DFT results

The (10-14) face of SnBaTe2 (R-3m) was studied in r2SCAN, where its surface energy equals 0.21 J/m².

MgSc6B8N3 (P-3m1) was studied in r2SCAN, where its density equals 3.74 g/cm³, its energy above competing phases equals 23 meV/atom, its cohesive energy equals 6.17 eV/atom and its states at Fermi level equals 0.16 per eV per atom.

As measured, Zr3N4 (amorphous) has a static permittivity of 36 (film, grown by atomic layer deposition). Within HSE06, Zr3N4 (Pnma) is found to have a static dielectric constant of 51.4.

Within r²SCAN+rVV10, BiMnCs (P4/nmm) is found to have a bulk modulus of 20 GPa.

Within r2SCAN, Mg3HfNi8Ga4 (Pmmm) is found to have a formation energy of -0.36 eV per atom.

Within r²SCAN+rVV10, ScBaSb (P4/nmm) is found to have a largest atomic moment of 0.78 μB, a magnetisation of 0.23 T, a size of the spin polarisation at Fermi level of 64 % and a lead of parallel spins over the best other order of 11 meV per magnetic atom.

Within r²SCAN+rVV10, Ni4NbP16 (C2/c) is found to have a magnetic moment of 0.00 μB per atom.

Bi3Cd (Pm-3m) was studied in r²SCAN, intrinsic part, bands filled at 300 K, where its spin Hall conductivity in r2SCAN equals 399 ħ/e S/cm and its spin Hall conductivity in r2SCAN with the spin along its own flow equals 0 ħ/e S/cm.

Within r2SCAN, the (0 1 1) face of Ti2KCs5O7 (P-1) is found to have a surface energy of 0.34 J/m².

The (1 0 1) face of In2PtMo3Nb6 (P42/mmc) was studied in r2SCAN, where its work function equals 4.04 eV.

The (0 1 0) face of BeZnS2 (Pna21) was studied in r2SCAN, where its surface energy equals 0.55 J/m².

Within r2SCAN, SiB4O8 (I-4) is found to have an electronic permittivity by r2SCAN of 2.14.

Al3LiGeSb2 (Imm2) (temperature: 300, carriers: holes, doping: 19) was studied in r2SCAN, where its polar phonon's effective energy equals 39 meV and its longitudinal modulus, as AMSET was given it equals 110 GPa.

Within r²SCAN+rVV10, DyTlSe2 (R-3m) (remark: 4f moments left out) is found to have a magnetic moment of 0.00 μB per atom.

VO2F (C2/m) was studied in r²SCAN+U+rVV10, where its volume equals 12.3 Å³ per atom.

As measured, LiF (rocksalt, Fm-3m) has a bulk modulus of 67.1 GPa (293 K). Within r2SCAN, wurtzite LiF (P63mc) is found to have a bulk modulus of 58 GPa.

Within r2SCAN, AlGaMgO4 (P4122) (temperature: 300) is found to have a lattice thermal conductivity in its best direction at 300 K by the Boltzmann equation in r2SCAN of 41.08 W/(m K), a mean lattice thermal conductivity with one isotope of each element at 300 K by the Boltzmann equation in r2SCAN of 40.76 W/(m K), a share of the heat-carrying phonons' scattering that is by four-phonon collisions at 300 K by the Boltzmann equation in r2SCAN of 1.8 %, a free path beyond which half of the heat is carried at 300 K by the Boltzmann equation in r2SCAN of 167.3 nm, a lattice thermal conductivity along a at 300 K by the Boltzmann equation in r2SCAN of 39.32 W/(m K) and a lattice thermal conductivity along b at 300 K by the Boltzmann equation in r2SCAN of 39.32 W/(m K).

Co2NiSrO6 (Cmcm) was studied in r²SCAN+U, where its bulk modulus equals 127 GPa.

NF3 (R3m) was studied in r²SCAN+rVV10, where its density equals 2.07 g/cm³, its energy above competing phases equals 10 meV/atom and its cohesive energy equals 2.43 eV/atom.

AgCsSiTe3 (P213) was studied in HSE06, where its calculated band gap equals 2.16 eV.

Pb6Tl2LaBa3 (P-3m1) was studied in vdW-DF-cx, where its formation energy equals -0.46 eV per atom.

Within r2SCAN, the (1 0 0) face of GaCuGeSiP4 (I-4) is found to have a surface energy of 1.08 J/m².

Within Meep, on r²SCAN, TaGeAs (Pnma) is found to have a wire-grid extinction ratio at 365 nm of 54.8 dB and a wire-grid transmittance at 365 nm of 57 %.

Experimentally, In2ZnTe4 (I-4) has a density of 5.82 g/cm³ (thiogallate). defect chalcopyrite In2ZnTe4 was studied in r²SCAN+rVV10, where its density equals 5.72 g/cm³, its energy above competing phases equals -17 meV/atom and its cohesive energy equals 2.90 eV/atom.